TiAg in No. 51 by PBEsol => density of electronic states g(E) within roughly 0.2 eV on either side of the Fermi level 1.130 states/eV per atom, mean carrier speed at the Fermi energy 2.914 10⁵ m/s, spin polarization P close to the Fermi level -5.28 %, max. atomic spin moment ms 0.312 Bohr magnetons